Computed values

Crystal; System; Functional; Effective coordination number (ECN) of N; Average bond distance of N to its bonded neighbors [Å]
wurtzite GaN with Sr on 25% of the cation sites and Si on 25% of the cation sites; stress-free, one quasi-random Ga24Sr12Si12N48 cell; r²SCAN+rVV10; 2.7; 1.860
(Mg, Si) co-doped layered hexagonal AlN with 8.33% Mg and 8.33% Si on the cation sites, layers held flat; clamped to the wurtzite phase's (0001) plane at +3% biaxial strain, one quasi-random Al40Mg4Si4N48 cell; r²SCAN+rVV10; 4.1; 1.890